Crystal & Space group & Case & Method & Remark & Formation energy [eV/atom] & observed \\
\hline
Al1 Ga2 In1 P4 & Cm, no. 8 & - & PBEsol & - & -0.37 & - \\
Pt3Se4Te2 & C2/m & - & PBEsol & doubtful: it includes the strain energy of another functional's geometry & -0.34 & - \\
As1 In6 P2 Sb3 & P31m, no. 157 & - & RPBE+D3 & - & -0.14 & - \\
Pt2 Se6 V1 & C2/m, no. 12 & two-dimensional (2D) nanosheet, thickness 1 layer & PBE+D3(BJ) & - & -0.25 & - \\
CdAs2 & I4122 & - & LDA & - & -0.03 & formation enthalpy = -4.2 kcal/mol (298 K) \\
TiNiCuZn & P4mm & - & PBE & - & -0.22 & - \\
ZrTi4N5 & Immm & - & PET-MAD-S 1.6 (machine-learned potential) & - & -1.95 & - \\
ordered PtGe$_{0.5}$Si$_{0.5}$ & Pmma, no. 51 & - & r2SCAN & - & -0.47 & - \\